Ge(111), with one H on each top Ge atom, etch step (*Ge)SiH(OH)2 + H2O(g) → *GeH + SiH(OH)3(g) (H2O breaking the last Si-Ge back bond), 1.25 nm² cell by HSE06-D3(BJ)//r2SCAN+rVV10 with a CCSD(T) cluster correction (remark: not checked against measurements) -> reactant adsorption energy (negative if bound) -0.37 eV, reaction energy from separated reactants to separated products -0.72 eV, reaction energy before product desorption (relative to isolated reactants) -0.99 eV, energy required to desorb the volatile reaction product 0.27 eV
Si(100)-(2×1), with one H on each dimer atom, reaction Si-H* + MgCp2 → Si-C5H5* + MgH(C5H5) (ligand's swap with surface hydrogen), 1.18 nm² cell by HSE06-D3(BJ)//r2SCAN+rVV10 with a ωB97M-V cluster correction (remark: not checked against measurements) -> reactant adsorption energy (negative if bound) -0.58 eV, reaction energy from separated reactants to separated products 1.04 eV, reaction energy ΔEr before product desorption, referenced to the separated reactants 0.66 eV, energy change on desorption of the product molecule (adsorbed → gas) 0.39 eV